DFT results

Calculations on cubic Cs3Sb (+2.4% [110] uniaxial strain, lateral dimensions fixed) with DFT (PBEsol) (remark: doubtful) yield a directional harmonic mean hole mass ⟨1/mh*⟩⁻¹ of 0.660 m₀.

With DFT-LDA, we obtain for VO2 (P42/mnm, #136) (with the lattice vectors of SnO2) a net spin moment of 0.3 Bohr magnetons per atom.